Simulation summary

- tetragonal MoSnW (I4/mmm, no. 139): DFT-HSE06 density of states within about 0.4 eV of the Fermi level 0.249 states/eV per atom
- tetragonal Co2Ni9Rh (P4/mmm, no. 123), Au incorporated on the Rh sublattice (AuRh), on 1 of 4 sublattice sites: DFT-r2SCAN density of states within about 0.4 eV of the Fermi level 1.068 states/eV per atom, spin polarisation near the Fermi level -71.39 %, net spin moment of the cell 46.08 μB, largest spin moment on one atom 2.067 μB